Task: estimate the r²SCAN+rVV10 result for ThCu2P2(0001) [P-3m1]/ZrO2(100) [P42/nmc].
Answer: work of separation 1.15 J/m², shortest distance across 2.04 Å and interface dipole 0.94 eV

Q: What does r²SCAN+rVV10 give for Co2MnSi(110) [Fm-3m]/SrTiN2(001) [P4/nmm] (remark: this method failed a lab check: work of separation)?
A: The work of separation is 1.06 J/m².

Q: What does r²SCAN+rVV10 give for SnO2(101) [P42/mnm]/HfSiO4(110) [I41/amd]?
A: The work of separation is 2.18 J/m², the shortest distance across is 1.65 Å and the interface dipole is -0.50 eV.

Q: What does r²SCAN+rVV10 with HSE06 band edges give for TaN(10-10) [P-6m2]/CaZn2P2(0001) [P-3m1] (remark: this method failed a lab check: a barrier's change between two metals on one substrate)?
A: The electron barrier is 1.51 eV and the hole barrier is -0.01 eV.

Q: What does r²SCAN with HSE06 band edges give for IrGa on top of 4H-SiC(000-1) (remark: this method failed its lab check)?
A: The electron barrier is 1.22 eV and the hole barrier is 1.91 eV.

Task: estimate the r²SCAN+rVV10 result for BaAgSb(11-20) [P63/mmc]/RuAs2(101) [Pnnm].
Answer: work of separation 1.66 J/m², shortest distance across 2.53 Å and interface dipole -1.50 eV

Q: What does r²SCAN+rVV10 with HSE06 band edges give for SnS(100) [Pnma]/InAs(110) [F-43m]?
A: The valence offset (film less substrate) is 0.07 eV and the conduction offset (film less substrate) is 1.00 eV.

Task: estimate the r2SCAN result for crystalline Mo3Pt/HfO2 (remark: a learned potential made the glass; this method failed its lab check).
Answer: effective work function 4.075 eV

Q: What does HSE06 with r²SCAN's spin-orbit shift give for HfSe3 on HfS3?
A: The calculated lower sheet's gap is 1.937 eV and the calculated upper sheet's gap is 1.053 eV.

Q: What does r2SCAN give for crystalline ZrN/Al2O3, interfacial oxygen 4.5 nm⁻² (remark: a learned potential made the glass; this method failed its lab check)?
A: The effective work function is 4.452 eV.

Task: estimate the r2SCAN result for an interstitial Li atom at the Si0.75Ge0.25-on-Si(110) interface (1.19×10¹⁴/cm²) (remark: the alloy is an ordered stand-in).
Answer: segregation energy (from the interior of Si) -0.06 eV, segregation energy (from the interior of Si0.75Ge0.25) 0.01 eV and partition energy (inside Si0.75Ge0.25 less inside Si) -0.07 eV

Q: What does r²SCAN+rVV10 give for RbF(100) [Fm-3m]/BaTiO3(100) [Amm2]?
A: The work of separation is 1.75 J/m², the shortest distance across is 2.06 Å and the interface dipole is -2.69 eV.

Task: estimate the r²SCAN+rVV10 result for InTe(110) [Fm-3m]/Ca2Nb2O7(110) [Fd-3m].
Answer: shortest distance across 2.15 Å and interface dipole 1.10 eV

Q: What does r²SCAN+rVV10 with HSE06 band edges give for Hf(0001) [P63/mmc]/Nb2O5(100) [C2/c] (remark: this method failed a lab check: a barrier's change between two metals on one substrate)?
A: The electron barrier is 0.54 eV and the hole barrier is 3.57 eV.

Task: estimate the r²SCAN+rVV10 result for PdS2(001) [Pbca]/ZrO2(001) [P42/nmc].
Answer: work of separation 0.34 J/m², shortest distance across 2.87 Å and interface dipole -0.21 eV

Task: estimate the r²SCAN with hybrid band edges result for amorphous Be0.7B0.3O0.84N0.21 on GaN (remark: a learned potential made the glass).
Answer: hole barrier 0.688 eV

Task: estimate the r²SCAN with HSE06 band edges result for LaOs2 on GaN(0001) (remark: this method failed its lab check).
Answer: electron barrier 0.37 eV and hole barrier 2.79 eV

Q: What does dielectric-dependent PBE0 give for GaN covered by Ga0.8Tm0.2O1.5 (remark: a learned potential made the glass; 4f levels left out)?
A: The calculated insulator gap is 4.902 eV.

Task: estimate the r²SCAN+rVV10 result for F-43m SiGe(110) on P-4m2 InGaP2(100) [zincblende (110)].
Answer: work of separation 2.42 J/m², shortest distance across 2.28 Å and interface dipole 0.05 eV

Q: What does r²SCAN+rVV10 give for Na(110)/GaN(11−20) (wurtzite structure)?
A: The spacing is 1.88 Å.

Q: What does r²SCAN+rVV10 give for Nb3Sn(111) [Pm-3n]/SrMg2Sb2(0001) [P-3m1]?
A: The shortest distance across is 2.81 Å and the interface dipole is 0.43 eV.

Task: estimate the r²SCAN+rVV10 result for P63mc BeO(0001)A on R3m MoS2(0001).
Answer: work of separation 0.38 J/m², shortest distance across 3.02 Å and interface dipole 0.07 eV

Task: estimate the r²SCAN with hybrid band edges result for 4H-SiC covered by Si0.8Al0.2O1.38N0.35 (remark: a learned potential made the glass).
Answer: hole barrier 2.075 eV

Task: estimate the r²SCAN+rVV10 with HSE06 band edges result for NbTe4(100) [P4/mcc]/InGaP2(100) [P-4m2] [zincblende (110)] (remark: this method failed a lab check: a barrier's change between two metals on one substrate).
Answer: electron barrier 1.04 eV and hole barrier 0.74 eV

Q: What does r²SCAN with HSE06 band edges give for TiPt3 on top of 4H-SiC(0001) (remark: this method failed its lab check)?
A: The electron barrier is 2.04 eV and the hole barrier is 1.10 eV.

Q: What does r²SCAN+rVV10 with HSE06 band edges give for Ba2CaWO6(001) [I4/m]/Ba2ZnN2(001) [I4/mmm]?
A: The valence offset (film less substrate) is -1.85 eV and the conduction offset (film less substrate) is 1.21 eV.

Task: estimate the HSE06 with r²SCAN's spin-orbit shift result for a GaS/WTeS van der Waals heterostructure.
Answer: calculated lower sheet's gap 1.649 eV and calculated upper sheet's gap 3.297 eV

Q: What does r²SCAN+rVV10 with HSE06 band edges give for ZnSiAs2(110) [I-42d]/TlErS2(0001) [R-3m] (remark: 4f levels left out)?
A: The valence offset (film less substrate) is -0.56 eV and the conduction offset (film less substrate) is -0.68 eV.

Task: estimate the r²SCAN with HSE06 band edges result for Hf3V/ZrO2 (remark: a learned potential made the glass; doubtful).
Answer: hole barrier 4.172 eV

Q: What does r²SCAN+rVV10 with HSE06 band edges give for F-43m CdS(100) on Fm-3m MgSe(100)?
A: The valence offset (film less substrate) is -0.45 eV and the conduction offset (film less substrate) is -0.88 eV.

Task: estimate the r²SCAN+rVV10 with HSE06 band edges result for Si3N4(10-10) [P31c]/AlAs(110) [F-43m].
Answer: valence offset (film less substrate) -2.13 eV and conduction offset (film less substrate) 2.04 eV

Q: What does r²SCAN+rVV10 give for a Mo0.5W0.5Te2/WS2 van der Waals heterostructure?
A: The binding energy is 17.53 meV/Å², the spacing is 3.678 Å and the interface dipole is -0.052 eV.